Formula, Space group, System, Method, Remark, E_form [eV]
Hf2Se3, P-31c, "neutral hafnium vacancy (site 2 of 3), 40-atom cell, Hf-rich", hybrid DFT (HSE06), doubtful: it includes the strain energy of another functional's geometry, 0.31